formula & functional & remark & mass density [g/cm³] & average coordination number & bond length averaged over all bonds [Å] & formation energy relative to the pure elements [eV/atom] \\
\hline
Co$_{57}$Fe$_9$B$_{34}$ metallic glass (at.%) & DFT-r2SCAN & a learned potential made the glass & 7.801 & 11.8 & 2.332 & -0.0327 \\